Simulation summary

At the r2SCAN+rVV10//rev-vdW-DF2 level, the decomposition of adsorbed IrCl to Ir and Cl adatoms on Ir(111) precovered with 9.7 × 10¹⁴ O atoms/cm² (lateral cell area: 1.03 nm²) (remark: the same calculation in rev-vdW-DF2 missed its lab check on clean surfaces' barriers; the barrier may be too high, as the path starts above the reactants' lowest state; the saddle has no imaginary mode on a rigid slab; the layer rearranges into a higher form than its reference, and a lower one may exist; the search may have missed a lower arrangement of the layer) shows a difference in gas-referenced transition-state energy between the covered and clean surfaces (covered − clean) of 1.44 eV.
According to r²SCAN, an O atom (bonded to 1 Ga and 2 Zn; 2.95 Å from the defect) at interstitial H (charge -1; as H on metal; nearest metals Zn at 1.6 Å, Zn at 1.7 Å, Zn at 2.9 Å, Zn at 3.1 Å and In at 3.3 Å) in amorphous InGaZnO<sub>4</sub> with a low mass density of 5.53 g cm⁻³ (remark: not checked against measurements; a learned potential made the glass; usually not the lowest form at this charge; without the cell's charged background, about 0.2 eV higher per unit of positive charge; with the core hole its sign may differ) has an initial-state O 1s binding energy relative to the average for oxygen in the defect-free film of -0.48 eV and an O 1s binding energy shift without final-state effects, relative to the same atom in the absence of the defect of -0.27 eV.
According to RPBE//rev-vdW-DF2, the step in which adsorbed TaF<sub>5</sub> and adsorbed AlH<sub>2</sub> react to give adsorbed TaF<sub>4</sub> and adsorbed AlH<sub>2</sub>F on Al-terminated Al<sub>3</sub>Ta(110) has an E<sub>act</sub> vs. separately adsorbed reactants of 0.05 eV.
At the RPBE on rescaled r2SCAN geometries level, an unsupported 1.07-nm-thick nanosheet with (0001) faces, made of ruthenium in #194 (5 atomic layers thick, top surface covered by an ordered hydrogen overlayer at 7.9 atoms nm⁻², T = 300 K, current ∥ [11-20]) (remark: not checked against measurements) shows a ballistic conductance per unit width at E − E<sub>F</sub> = -0.2 eV of 18.7 G₀/nm, a ballistic conductance per unit width at E − E<sub>F</sub> = -0.1 eV of 20.5 G₀/nm, a ballistic conductance per unit width at E − E<sub>F</sub> = +0.1 eV of 21.4 G₀/nm and a ballistic conductance per unit width at E − E<sub>F</sub> = +0.2 eV of 21.5 G₀/nm.
At the PBEsol on HSE06 geometries level, the point defect Mn<sub>In</sub> in bixbyite indium oxide in #206 (charge +1, spin 3/2, on the In site with 6 O at a mean 2.18 Å, about S6 symmetry, nucleus: O with 1 Mn at 1.96 Å and 3 In at 2.21 to 2.28 Å, 1.96 Å from the atom with the most spin, mean of 6 alike) shows an isotropic hyperfine parameter a for ¹⁷O of -0.67 MHz, a ¹⁷O anisotropic hfi parameter (A∥ − a)/2 of 2.54 MHz, a ¹⁷O NQCC of -3.42 MHz and a Voronoi spin population of the atom of 0.006 electrons.
According to ωB97M-V//ωB97X-D3(BJ), gaseous IrCp(SMe2) (name: (cyclopentadienyl)(dimethyl sulfide)iridium) (remark: a ground state's spin is unsure) has a C(2p) character of the hole left by vertical ionisation of 44 %, an Ir(5d) character of the hole left by vertical ionisation of 40 %, a S(3p) character of the hole left by vertical ionisation of 5 %, an ionized-orbital character not attributable to occupied free-atom shells (vertical ionization) of 7 % and a r<sub>rms</sub> of the orbital vacated on vertical ionisation of 2.1 Å.
At the LAK on r2SCAN geometries level, Si (Fd-3m) with Al on 0.781% of the Si sites (3.9×10²⁰ cm⁻³) (periodic array of neutral dopants, at the undoped r2SCAN lattice, no spin-orbit coupling) (remark: not checked against measurements) shows a no. of itinerant holes per dopant atom of 1.
At the r2SCAN-D4//PBE0-D3(BJ) level, the gas-phase reaction Si(NMe2)3(OtBu) → Si(NMe2)3 + OtBu (remark: not checked against measurements) shows a reaction enthalpy for bond cleavage at 298 K of 471.9 kJ mol⁻¹.
According to scalar-relativistic MP2, a pair of neutral P and Tl atoms in vacuum (CM-frame energies, classical scattering off the repulsive wall of the lowest electronic state found) (remark: not checked against measurements) has a MTCS at 100 eV of 4.21 Å², a MTCS at 300 eV of 2.63 Å² and a MTCS at 1000 eV of 1.42 Å².
At the LDA level, Pca2₁ HfO<sub>2</sub> with 3.12% Te on the cation sites (unstressed, disorder represented by a single Hf<sub>31</sub>TeO<sub>64</sub> quasirandom cell) (remark: not checked against measurements) shows an average high-frequency dielectric constant ε<sub>∞</sub> of 5.25.
According to r2SCAN + harmonic transition-state theory, a Ga DB backed by three N atoms near the interface of SiO<sub>2</sub> with the polar faces of GaN (0.7 Å into the GaN from interface 1, the Ga face, (0001), of GaN against SiO2, total charge 0, reaction: Ga-H + H′2 → Ga-H′ + HH′) (remark: one path at one site in one model; an end point may not be fully relaxed; more than one step, with one saddle converged; only H's modes are counted, with one too many at the saddle; no tunnelling; not checked against measurements) has a hydrogen-to-deuterium isotope effect on the forward reaction rate at 125 °C of 1.4 and a hydrogen-to-deuterium isotope effect on the forward reaction rate at 400 °C of 1.2.
At the PBE0-D3(BJ)//ωB97X-D3(BJ) level, the gas-phase dissociation Zr(iPr)Cl3 → ZrCl3 + iPr (remark: not checked against measurements) shows a BDE(0 K) of 2.60 eV.
According to rev-vdW-DF2, the dissociation of adsorbed PF into adsorbed F and P on Ni/Si-terminated NiSi(111) has a d(F–P) at the transition state for the bond being cleaved of 1.77 Å, an abs(ν<sub>imag</sub>) at the TS, rigid slab of 109 cm^-1, a net QTAIM charge on the adsorbate in the transition state of -0.98 e and a ZPE difference between transition state and initial state of -0.02 eV.
At the rev-vdW-DF2 level, a (201)-oriented hafnium monosilicide surface in #62 (outer planes as cut: HfSi/Hf/Hf/HfSi at depths of 0.0/0.6/0.7/1.3 Å, axes: 6.9 × 3.8 × 5.2 Å) (remark: not checked against measurements) shows a surface energy (at mid-range chemical potentials) of 2.75 J m-2, a surface energy (Si-poor limit) of 2.62 J m-2 and a surface energy (Si-rich limit) of 2.89 J m-2.
At the r2SCAN+rVV10 level, the band of the N-C stretch of CH3 bonded to N (mixed with the C-C stretch of CH3 bonded to C; the 2nd highest in wavenumber of 3 such; one mode per cell) at the reacting site after the step N-H* + Hf(NEtMe)4 → N-Hf(NEtMe)3* + HNEtMe on AlN(10-10) fully covered with Al–NH<sub>2</sub> and N–H groups (one adsorbate per top-layer Al or N) (A<sub>cell</sub> = 0.9 nm²) (remark: not checked against measurements; noisy force constants; the product may have lower forms) shows an IR intensity per cell with the field normal to the surface of 4.1 km/mol.
According to RPBE//r2SCAN+rVV10, the ligand transfer F* + Si(CH3)4 → CH3* + SiF(CH3)3, which hands CH3 to a top Al atom (originally bonded to 2 O and 2 F) on fluorinated α-Al2O3(0001), with 10.2 F per nm² (1.37 nm² cell) (remark: not checked against measurements; the starting site has a lower form) has a ΔE<sub>ads</sub> before reaction (negative if bound) of 0.40 eV, a net reaction energy including product desorption, relative to the separated reactants of 0.09 eV, an energy change from the separated reactants to the products as adsorbed, desorption not included of 0.51 eV and a reaction energy of the product desorption step of -0.42 eV.
According to dielectric-dependent r2SCAN hybrid on r2SCAN geometries, the intrinsic Frank partial in gallium arsenide in #216 (Burgers vector 1/3⟨111⟩, line along ⟨110⟩, fault plane (111), core structure: 5/7 ring, with every atom fourfold, dipole array with cores 17 Å apart) (remark: not checked against measurements; the cell has little or no gap, so it may not be converged; an electronic state is unsure) has an average line energy of the As- and Ga-terminated dislocation cores, sum of core, elastic strain and fault terms of 1.142 eV/Å.
According to PBEsol, the point defect Ni<sub>Sn</sub> in rutile tin dioxide (neutral charge state) has a Ni self-force constant along the softest principal axis of 20.4 eV/Å², a Ni self-force constant in the principal direction of intermediate stiffness of 23.6 eV/Å² and an on-site IFC of Ni (stiffest axis) of 29.2 eV/Å².
At the r²SCAN level, Si3Ge (P-4m2) with P on 1.56% of the Ge sites (1.9×10²⁰ cm⁻³) (ordered alloy, periodic array of neutral dopants, at the undoped r2SCAN lattice, site symmetry -42m) (remark: not checked against measurements) shows an average bond length around P of 2.350 Å, a displacement of the P atom from its ideal lattice site of 0.00 Å and an average bond length of the replaced host atom before doping of 2.396 Å.
At the HSE06-D3(BJ)//r2SCAN+rVV10 level, the reaction Al(Me2amd)3* → Al(Me2amd)3(g) (Me2amd = N,N'-dimethylacetamidinate) at the added Al atom (originally bonded to 5 F) on defective α-AlF<sub>3</sub>(01-12) surface with one AlF<sub>3</sub> added as an ad-unit (A = 1.92 nm² per surface cell) (remark: not checked against measurements; a state may be metastable) shows a desorption energy (E<sub>des</sub>) of the etch product of 3.08 eV.
At the r2SCAN+rVV10 level, the reaction O-H* + Ru(tmm)(CO)3 → O-Ru(CO)3(tmm·H)* (Ru(tmm)(CO)3 = tricarbonyl(trimethylenemethane)ruthenium) at a full inhibitor layer of butylphosphonic acid (bound by BuPO3H2 + OH* → PC4H10O3* + H2O; 3.4 per nm²), less one molecule per cell, on a-SiO<sub>2</sub> with a surface OH coverage of 4.1 per nm² (slab cell with a surface area of 1.45 nm²) (remark: one patch of a glass that a learned potential made; the slab has a lower form) shows a reacting H-C distance at the transition state of 1.20 Å, a reacting Ru-O distance at the transition state of 3.19 Å, a reacting O-H distance at the transition state of 1.53 Å and a reacting Ru-C distance at the transition state of 2.66 Å.
At the r²SCAN level, an O atom (bonded to 4 Ga; 3.22 Å from the defect) at interstitial H (charge +1; as a hydroxyl; nearest metals Ga at 2.3 Å, Ga at 2.4 Å, Ga at 2.4 Å, Ga at 2.8 Å and Ga at 3.0 Å) in a-Ga<sub>2</sub>O<sub>3</sub> (remark: not checked against measurements; a learned potential made the glass; without the cell's charged background, about 0.2 eV higher per unit of positive charge; with the core hole its sign may differ) shows an initial-state O 1s binding energy relative to the average for oxygen in the defect-free film of 0.75 eV and an O 1s binding energy shift without final-state effects, relative to the same atom in the absence of the defect of 0.40 eV.
At the r2SCAN+rVV10//rev-vdW-DF2 level, an adlayer of CH3C on N-terminated ε-TaN(10-11) (1.12 nm² cell) (remark: not checked against measurements; the surface itself rearranges; a forced packing, past saturation) shows an E<sub>f</sub> per adsorbate at 11.6 nm⁻² (average, referenced to CH<sub>4</sub>(g) and H<sub>2</sub>(g)) of 2.75 eV.
According to r2SCAN with HSE06 band edges, the point defect Mg<sub>i</sub> in cubic gallium phosphide (remark: a lower state may be missing) has a highest stable defect charge state of 2 e and a lowest stable charge state q of 0.00 e.
According to LAK on r2SCAN geometries, a Ga atom (bonded to 5 O; 3.70 Å from the defect) at an O vacancy (charge 0; the missing O was bonded to 2 In and 2 Ga; nearest metals Ga at 1.5 Å, In at 1.9 Å, In at 2.3 Å, Ga at 2.5 Å and Ga at 3.4 Å) in non-crystalline In-Ga oxide of metal composition In:Ga = 1:2 (remark: such values missed their lab check; a learned potential made the glass; the sign means little, as η is near 1) has a NQCC C_Q for Ga-71 of 9.4 MHz.
At the r2SCAN+rVV10 level, a single Cu adatom on Cu(100) with a quarter monolayer of Cl (remark: not checked against measurements; the added element's arrangement is assumed) shows a lowest hopping diffusion barrier of 0.350 eV.
At the RPBE//rev-vdW-DF2 level, CH<sub>2</sub>CH* → CH<sub>2</sub>* + CH* on the Mo/N-terminated β-Mo<sub>2</sub>N(001) surface (remark: not checked against measurements) shows a reaction energy at infinite separation of the adsorbed species of -0.52 eV.
At the ωB97X-D3(BJ) level, gaseous c-C4HF7 (name: heptafluorocyclobutane) shows an E<sub>ZPE</sub> of 1.534 eV.
At the r2SCAN-D4//PBE0-D3(BJ) level, the gas-phase reaction CH3CH(CH3)NCHCHNH → CH3CHCH3 + NHCHCHN (remark: not checked against measurements) shows an enthalpy change for the reaction at 298 K of 287.9 kJ mol⁻¹.
At the transition-state theory on rev-vdW-DF2//r2SCAN+rVV10 level, the reaction Zr(NMe2)4 → C8H23N4Zr* + H* (by C-H scission; Zr(NMe2)4 = tetrakis(dimethylamido)zirconium) at a full inhibitor layer of (dimethylamino)trimethylsilane (bound by SiMe3(NMe2) → SiC5H14N* + ½ H2; 2.0 per nm²) on clean (110) surface of tungsten (surface cell area 1.48 nm², p = 10 Pa) (remark: not checked against measurements; a product has no bond to the surface, and might desorb; an unconfirmed saddle; the inhibitors move aside, over an unknown barrier; with estimated vibrations) shows a lg(k<sub>rev</sub>/s⁻¹), T = 250 °C of 12.7.
According to rev-vdW-DF2//r2SCAN+rVV10, SiH3(NEt2) adsorbed on β-Si3N4(0001) with 6.0 NH2 and 6.0 NH per nm² (intact molecule, surface coverage 0.67 nm^-2) (remark: not checked against measurements) has an adsorption energy, defined as E(adsorbate/surface) − E(surface) − E(free adsorbate) of -0.46 eV.
At the a collision-limit estimate on ωB97M-V//PBE0-D3(BJ) level, the gas-phase reaction [Sc(SMe)3]2 → 2 Sc(SMe)3 (remark: not checked against measurements) shows an upper-limit estimate of log10(k<sub>∞</sub> / s⁻¹) at T = 200 °C of -7.4, an upper-limit estimate of log10(k<sub>∞</sub> / s⁻¹) at T = 300 °C of -2.4 and an upper-limit estimate of log10(k<sub>∞</sub> / s⁻¹) at T = 400 °C of 1.1.